DFT results

According to r2SCAN with the gap of HSE06, with independent particles, ordered In₀.₅Ga₁.₅O₃ (space group Cm) has a film extinction coefficient at 193 nm of 0.36 and a film refractive index at 193 nm of 2.09. According to r2SCAN with the gap of HSE06, with independent particles, Ni₂V₂O₇ (space group P2₁/c) has a film extinction coefficient at 193 nm of 1.23 and a film refractive index at 193 nm of 2.51. At the r2SCAN, with independent particles level, DyPt₄In₄ (space group P6₃/mmc) shows a film extinction coefficient at 193 nm of 1.85, a film refractive index at 193 nm of 1.59 and a film thickness required to reach an optical density of 3 at 193 nm of 58 nm. At the r2SCAN, with independent particles level, YRhSn (space group P6̄2m) shows a film extinction coefficient at 193 nm of 2.10 and a film refractive index at 193 nm of 1.38. At the r2SCAN+rVV10 with the gap of HSE06, with independent particles level, β′-As2Te3 (space group P21/m) shows a film extinction coefficient at 193 nm of 1.43 and a film refractive index at 193 nm of 0.87. According to r2SCAN+U with the gap of HSE06, with independent particles, Y3CuO6 (space group P-1) has a film extinction coefficient at 193 nm of 0.20 and a film refractive index at 193 nm of 1.71. At the r2SCAN with the gap of HSE06, with independent particles level, Tl2PbO4 (space group Pnma) shows a film extinction coefficient at 193 nm of 1.50 and a film refractive index at 193 nm of 2.20. According to r2SCAN+rVV10 with the gap of HSE06, with independent particles, ordered In₀.₇₅Al₀.₂₅Sb (space group P4̄3m) has a film extinction coefficient at 193 nm of 2.28 and a film refractive index at 193 nm of 0.84. At the r2SCAN, with independent particles level, alpha-Fe shows a film extinction coefficient at 193 nm of 1.61 and a film refractive index at 193 nm of 0.81. According to r2SCAN, with independent particles, Tm₅URu₆ (space group Immm) has a film extinction coefficient at 193 nm of 2.19, a film refractive index at 193 nm of 1.58 and a film thickness required to reach an optical density of 3 at 193 nm of 49 nm. At the r2SCAN with the gap of HSE06, with independent particles level, diamond-cubic Ge (space group Fd-3m) shows a film extinction coefficient at 193 nm of 3.02 and a film refractive index at 193 nm of 1.13. According to r2SCAN+U with the gap of HSE06, with independent particles, Mn3Nb6O11 (space group P-3m1) has a film extinction coefficient at 193 nm of 1.25 and a film refractive index at 193 nm of 1.96. At the r2SCAN with the gap of HSE06, with independent particles level, NaC₁₀NF₁₄ (space group P1̄) shows a film extinction coefficient at 193 nm of 0.95 and a film refractive index at 193 nm of 1.45. At the r2SCAN with the gap of HSE06, with independent particles level, perovskite NdScO₃ shows a film extinction coefficient at 193 nm of 0.12 and a film refractive index at 193 nm of 2.86. At the r2SCAN, with independent particles level, LaPd₃In₆ (space group Pmmn) shows a film extinction coefficient at 193 nm of 1.87, a film refractive index at 193 nm of 1.05 and a film thickness required to reach an optical density of 3 at 193 nm of 60 nm. According to r2SCAN, with independent particles, eta-AuSn₄ (space group Ccce) has a film extinction coefficient at 193 nm of 1.95 and a film refractive index at 193 nm of 0.59.